* Ti2HfO6 in Fddd, no. 70: DFT (r2SCAN) net magnetic moment 0.0 μB/atom
* Mg7SnTe8 in F-43m: DFT (r2SCAN) net magnetic moment 0.0 μB/atom
* RuBaLi2Si in P4/nmm, no. 129: DFT (r2SCAN) net magnetic moment 0.0 μB/atom
* Zr4Cu2Si5S3 in P4mm: r2SCAN+rVV10 net magnetic moment 0.0 μB/atom